Crystal; Symmetry; Case; Functional; Remark; Surface energy [J/m2]
CsN3O4; Pca21; (010) surface; r2SCAN meta-GGA; -; 0.10
La5Si3; P6_3/mcm; (10-11) surface plane; DFT-LDA; perhaps lowered by a distortion; 0.93
Fe4Ni5; I4/mmm; (211) surface plane; r2SCAN meta-GGA; -; 2.48
Sc3Se; Pnma; (301) surface; r2SCAN meta-GGA; -; 1.18
Y7Pd8AuBi8; F-43m; (111) surface; r2SCAN meta-GGA; -; 1.15
cubic Laves phase YNi2; -; (111) surface plane, non-spin-polarized; r2SCAN meta-GGA; perhaps lowered by a distortion; 1.57
famatinite (Cu3SbS4); -; (110) surface plane; r2SCAN meta-GGA; -; 0.34
Ag3InF6; P2_1/c; (001) surface plane; r2SCAN meta-GGA; -; 0.38
Li2BrCl; P4/mmm; (001) surface plane; r2SCAN meta-GGA; -; 0.17
LaBiO3; R3c; (11-26) surface plane; r2SCAN meta-GGA; -; 0.71
Cd5TeS4; I-4m2; (101) surface plane; r²SCAN+rVV10; may be polar; 0.57
Y2AlTe; Cmcm; (010) surface; r²SCAN+rVV10; -; 0.46
Ti2Ni3Si; P6_3/mmc; (10-13) surface plane, non-spin-polarized; GGA-PBEsol; -; 2.52
Y8As4S3; C2/m; (20-1) surface plane; GGA-PBEsol; -; 0.77
CsC2N3; Pbcm; (001) surface plane; r2SCAN meta-GGA; -; 0.14
Ag3Sn2Te4; C2/c; (310) surface plane; r²SCAN+rVV10; perhaps lowered by a distortion; 0.44
Ba5(BO3)3Cl; C222_1; (021) surface plane; r2SCAN meta-GGA; -; 0.71
Mo4N3; C2/m; (201) surface; r2SCAN meta-GGA; -; 2.29
Pt5TlSi; P4/mmm; (001) surface; r2SCAN meta-GGA; -; 1.28
La5Ge4; Pnma; (001) surface; r2SCAN meta-GGA; -; 0.84
SmMgPt; P-62m; (21-30) surface plane; r2SCAN meta-GGA; -; 1.14
Zr4RuPd; I422; (312) surface plane; r2SCAN meta-GGA; -; 1.76
SnGeO4; Cmmm; (010) surface plane; r²SCAN+rVV10; -; 1.56
Li2SnSiS4; I-42m; (101) surface plane; r2SCAN meta-GGA; -; 0.27
Gd2Co2Al; Immm; (013) surface plane; r2SCAN meta-GGA; -; 1.21
Y2BiO; P4/nmm; (001) surface plane; r²SCAN+rVV10; -; 0.81
Mg4Ti5MoO16; P1; (11-2) surface plane; r2SCAN meta-GGA; may be polar; 1.19
Ti2Co5GaB2; P4/mbm; (310) surface plane; r2SCAN meta-GGA; -; 2.73
Ti4NbIn3; I4/mmm; (116) surface plane; r2SCAN meta-GGA; -; 1.77
U2ScNi9; R3m; (01-15) surface plane; r2SCAN meta-GGA; -; 2.08
Ba8Sr7WO4(O2)14; P1; (11-1) surface plane; r2SCAN meta-GGA; perhaps lowered by a distortion; 0.34
MnCo5Al2; P4/mmm; (100) surface; r2SCAN meta-GGA; -; 2.42